ThOSe (100) (P4/nmm), 4.0 Å thick / GGA-PBEsol / surface energy: 0.7 J/m2
Ni3Pt5GeSi3 (Pm) / GGA-PBE (remark: doubtful: the cell and its end members may not have kept one structure) / mixing enthalpy with respect to Pm Ni8GeSi3 and Pm Pt8GeSi3: 21.37 meV atom⁻¹